Simulation summary

Compound, System, Method, Remark, Most stable charge state over the full E_F range of the a-Si3N4 bandgap [e]
O vacancy near the interface of SiO2 on Si3N4 (model 2), "d = 5.4 Å from interface 1 into a-SiO2, local coordination 2 × Si", r2SCAN, one site in one model; shallow levels aren't counted, 0.00